Computed values

Sn$_{3}$Ge$_{4}$SeTe$_{6}$ [#8], biaxially strained by -1% in the (001) plane by TASK -> calculated band gap E$_{g}$ 0.57 eV
YGe2SbTe5 [P3m1], +2.4% uniaxial strain along [0001], other dimensions held by HSE06@PBE -> calculated band gap E$_{g}$ 0.87 eV
AuMnSi [F-43m] by PBEsol -> electronic DOS in a window of about ±0.2 eV centered on the Fermi energy 0.212 states/eV per atom, ⟨v$_{F}$⟩ 9.407 10⁵ m/s, near-E$_{F}$ spin polarization 92.03 %, maximum spin magnetic moment on a single atom 3.805 μ_B
Hf3Cr2InGa5 [Pmmn] by PBE -> calculated k-mesh bandgap (can be wider than the actual bandgap, values under 0.1 eV given as 0) 0.00 eV
B20 RuGe [P213], -1.5% biaxial strain in the (001) plane by MACE-MPA-0+D3(BJ) (machine-learned potential) -> energy relative to the unstrained structure 5.868 meV atom⁻¹, half-trace of the in-plane stress tensor (compression negative) -4.505 GPa
Zn$_{3}$CdO$_{4}$ [#8] by MACE-MPA-0 (machine-learned potential) (remark: without LO-TO splitting) -> ω$_{max}$(Γ) 530 1/cm
Co$_{2}$Rh [#164], biaxially strained by -1% in the (0001) plane by SevenNet-l3i5 (machine-learned potential) -> energy relative to the unstrained structure 2.366 meV atom⁻¹, half-trace of the in-plane stress tensor (compression negative) -3.404 GPa
GaS, sheet, -0.8% uniaxial strain in its plane, at right angles to a shortest lattice vector by PET-OMat-S (machine-learned potential) (remark: without LO-TO splitting) -> ω$_{max}$(Γ) 348 1/cm
AlPt$_{3}$Na [#191] by r²SCAN -> atomic volume 17.1 Å^3/atom
monoclinic GeHgO₃ [C2/m] by SevenNet-0 (machine-learned potential) (remark: doubtful: it relaxed to a cell whose proportions differ from the given one's by over 8%) -> atomic volume 13.0 Å^3/atom
GeC [Pm], +0.5% uniaxial strain along [100] by PBE -> calculated band gap E$_{g}$ 0.00 eV
Cd$_{3}$F$_{2}$Br$_{4}$ [#139], biaxially strained by +0.8% in the (001) plane by PBEsol (remark: without LO-TO splitting) -> ω$_{max}$(Γ) 479 1/cm
cubic cesium silver antimony bromide by SevenNet-l3i5 (machine-learned potential) -> formation energy -1.18 eV atom⁻¹
PbSnO$_{3}$ [#38], biaxially strained by -1.2% in the (001) plane by CHGNet 0.3.0 (machine-learned potential) -> energy relative to the unstrained structure 2.453 meV atom⁻¹, half-trace of the in-plane stress tensor (compression negative) -2.265 GPa
ScLiAg$_{2}$Cl$_{6}$ [#225], at the lattice parameters of Na$_{2}$LiScCl$_{6}$ by PBE -> calculated E$_{g}$ (direct) 1.699 eV
Sc$_{5}$N$_{4}$P [#166] by PBE -> K$_{0}$ 169 GPa